Computed values

We ran MACE-MPA-0 (machine-learned potential) on a (10-10)-oriented CdMnTe2 surface [P-3m1, #164] (11.0 Å film) (remark: not the ground state) and found that its surface energy is 0.2 J/m2.
When a (100)-oriented MgNiF4 surface [Cmmm, #65] (6.6 Å film) is calculated with PBE, the surface energy is 0.5 J/m2.
We ran PET-OMAD-S+D3(BJ) (machine-learned potential) on the (11-20) surface of MgZnSe2 [R3m] (16.6 Å film) and found that its surface energy is 0.7 J/m2.
We ran RPBE on a (101)-oriented SrNi2As2 surface [I4/mmm, #139] (7.6 Å film) (remark: doubtful: it includes the strain energy of another functional's geometry) and found that its surface energy is 0.7 J/m2.
We ran PBE on a (11-20)-oriented TaMoCN surface [P-6m2, #187] (10.8 Å film) (remark: doubtful: it includes the strain energy of another functional's geometry) and found that its surface energy is 1.3 J/m2.
We ran vdW-DF on the (11-20) surface of CdZn2S2Se [P3m1] (7.9 Å film) (remark: doubtful: it includes the strain energy of another functional's geometry) and found that its surface energy is 0.4 J/m2.
When a (100)-oriented Si3C2Ge surface [Imm2, #44] (4.9 Å film) is calculated with LDA (remark: doubtful: it includes the strain energy of another functional's geometry), the surface energy is 2.0 J/m2.
We ran PBE+D3(BJ) on a (100)-oriented Ga2S2Te surface [I4_1md, #109] (7.2 Å film) (remark: doubtful: it includes the strain energy of another functional's geometry) and found that its surface energy is 0.5 J/m2.
We ran PBEsol on a (010)-oriented K2BiSbTe4 surface [C2/m, #12] (11.2 Å film) and found that its surface energy is 0.4 J/m2.
When a (11-20)-oriented ZrNbC2 surface [R-3m, #166] (8.0 Å film) is calculated with SevenNet-0 (machine-learned potential), the surface energy is 2.9 J/m2.
When the (110) surface of chalcopyrite CuInS2 [I-42d] (7.8 Å film) is calculated with PBE (remark: doubtful: it includes the strain energy of another functional's geometry), the surface energy is 0.4 J/m2.
We ran Stillinger-Weber (force field) on a (11-20)-oriented Cd5S3Se2 surface [R3m, #160] (8.4 Å film) and found that its surface energy is 0.9 J/m2.
We ran PET-MAD-S 1.6 (machine-learned potential) on a (10-10)-oriented YIn2N3 surface [P-3m1, #164] (11.8 Å film) and found that its surface energy is 2.5 J/m2.
When the (110) surface of thortveitite-type In2Ge2O7 [C2/m] (10.6 Å film) is calculated with LDA (remark: doubtful: it includes the strain energy of another functional's geometry), the surface energy is 1.2 J/m2.
Experiment gives GaP (F-43m) a surface energy of 1.5 J/m² (single crystal, (110) face, indentation bend fracture). When the (10-10) surface of wurtzite GaP [P63mc] (6.7 Å film) is calculated with PBE, the surface energy is 0.6 J/m2.
When a (100)-oriented Ni2MnGa surface [I4/mmm, #139] (5.7 Å film) is calculated with PET-OMat-S (machine-learned potential), the surface energy is 1.8 J/m2.